Computed values

platinous sulfide (P42/mmc) was studied in DFT-r2SCAN, where its computed band gap equals 0.79 eV. In experiments on it, the band gap is 0.64 eV (tetragonal, B17, polycrystal, thermal gap, p-type).